TaTiMoPt (I4/mmm); DFT (PBEsol); incompressibility 228 GPa